First-principles data

At the DFT-r2SCAN level, Zn2SiO4-III shows a VB1–VB2 splitting of 0.09 eV. According to DFT-r2SCAN, Ba2TmO3Cl in P4/nmm has a VB1–VB2 splitting of 0.00 eV. At the r²SCAN+rVV10 level, K2TlScBr6 in R3 shows a VB1–VB2 splitting of 0.58 eV. According to r²SCAN+rVV10, tetragonal InMg2Cs2Cl7 in I4/mmm, tetragonal has a VB1–VB2 splitting of 0.67 eV. According to r²SCAN+rVV10, monoclinic C6H5OF in P2_1, monoclinic has a VB1–VB2 splitting of 0.05 eV. At the r²SCAN+rVV10 level, trigonal Cs2SnN6H12 in P-3, trigonal shows a VB1–VB2 splitting of 0.00 eV. At the r²SCAN+rVV10 level, tetragonal In2Te2Se in I4_1md, tetragonal shows a VB1–VB2 splitting of 0.00 eV. According to r²SCAN+rVV10, C18H10N4O4Zn in P-1 has a VB1–VB2 splitting of 0.14 eV. According to r²SCAN+rVV10, monoclinic LaPb2NaSe4 in P2/m, monoclinic has a VB1–VB2 splitting of 0.48 eV. At the DFT-r2SCAN level, rhombohedral Rh4MgCu2S8 in R-3m, rhombohedral shows a VB1–VB2 splitting of 0.05 eV. According to DFT-r2SCAN, thortveitite-type Cd2As2O7 has a VB1–VB2 splitting of 0.31 eV. According to r²SCAN+rVV10, monoclinic BiSr3P in P2_1/c, monoclinic has a VB1–VB2 splitting of 0.03 eV. At the r²SCAN+rVV10 level, monoclinic C10H14N2O4Se in P2_1, monoclinic shows a VB1–VB2 splitting of 0.00 eV. At the r²SCAN+rVV10 level, C3H5N9O3 in P21 shows a VB1–VB2 splitting of 0.00 eV. At the r²SCAN+rVV10 level, trigonal NaRb2Cs3As2 in P3m1, trigonal shows a VB1–VB2 splitting of 0.02 eV. At the r²SCAN+rVV10 level, monoclinic YAgK2Cl6 in P2_1/c, monoclinic shows a VB1–VB2 splitting of 0.00 eV. According to r²SCAN+rVV10, orthorhombic BiLa3Se6 in Cmc2_1, orthorhombic has a VB1–VB2 splitting of 0.00 eV. According to DFT-r2SCAN, CsNa2GaF6 in R3 has a VB1–VB2 splitting of 0.00 eV. At the r²SCAN+rVV10 level, monoclinic SnBa5Te6 in C2/m, monoclinic shows a VB1–VB2 splitting of 0.05 eV. At the r²SCAN+rVV10 level, triclinic C11H16Cl2N2OPdS in P-1, triclinic shows a VB1–VB2 splitting of 0.03 eV. According to r²SCAN+rVV10, Li4Sm3TbTe8 in R-3m has a VB1–VB2 splitting of 0.03 eV. According to r²SCAN+rVV10, rhombohedral Li2RbAsI6 in R-3, rhombohedral has a VB1–VB2 splitting of 0.01 eV. According to r²SCAN+rVV10, monoclinic C8H8F6N2O4S2 in Cc, monoclinic has a VB1–VB2 splitting of 0.00 eV. At the DFT-r2SCAN level, monoclinic Ca2Sr3Si2N6 in C2/c, monoclinic shows a VB1–VB2 splitting of 0.08 eV.